First-principles data

crystal	method	remark	relative energy of substitutional Nb, referenced to the most stable Nb state there [eV]	energy of the Nb_Ir–V_Ir pair relative to the most stable Nb state there [eV]
Nb diffusion in bulk fcc Ir	RPBE	the same calculation in r2SCAN missed its lab check	0.00	1.47